Calculated properties

HSE06+D3 run on rhombohedral scandium bromide (ScBr3) (space group R-3), freestanding sheet, 2-layer slab finished: EA = 3.65 eV